DFT results

Within r2SCAN+rVV10, SiHMe3 adsorbed on Si0.5Ge0.5(100)-(2×1), with one Cl on each dimer atom (adsorbed without dissociation, 0.82/nm²) (remark: one random arrangement of the alloy) is found to have a nearest nonbonded approach of adsorbate H to surface Cl of 2.93 Å.
HBr on Si(100)-(2×1) with each dimer atom capped by a single Cl (adsorbed without dissociation, 0.85/nm²) was studied in r2SCAN+rVV10, where its nearest nonbonded approach of adsorbate H to surface Cl equals 2.97 Å and its largest Δd(Br-H) on adsorption equals 0.002 Å.